DFT results

crystal & symmetry & system & functional & remark & result \\
\hline
BaMn2Bi2 intermetallic & I4/mmm, no. 139 & (101) slab, 4.3-Å-thick slab & HSE06 & not the ground state; doubtful & work function Φ 3.50 eV \\
rutile tin dioxide & - & Na_Sn center, Na doping level: 25% & LDA & doubtful & net spin magnetic moment per cell 0.000 μ_B; highest spin magnetic moment among all atomic sites 0.000 μ_B \\